Simulation summary

ordered SnS0.5Se1.5, freestanding sheet
functional: HSE06@PBE
calculated energy band gap: 1.4 eV

BiSbN2Cl2 in Cmmm, at 3 GPa
functional: GGA-PBE
calculated energy band gap: 0.0 eV

Ta2O5 in I4/mmm, under 2 GPa
functional: HSE06@PBE
calculated energy band gap: 3.5 eV
observed: Ta2O5 (phase not stated) at ambient pressure: band gap 4.0 eV (approximate)

SnZrS4, freestanding sheet, uniaxial ΔL/L0 = +2% along the in-plane direction orthogonal to a shortest lattice vector
functional: HSE
calculated energy band gap: 1.1 eV

WSnO5 in Pmn21
functional: GGA-PBE
calculated energy band gap: 0.8 eV

MgNaAs in P4/nmm, +1.5% [001] uniaxial strain
functional: GW (G0W0@PBE)
calculated energy band gap: 1.7 eV

ZrNF in F-43m, -0.5% [001] uniaxial strain
functional: HSE06@PBE
calculated energy band gap: 4.9 eV

InGaPSb in Pmm2
functional: DFT-LDA
calculated energy band gap: 0.0 eV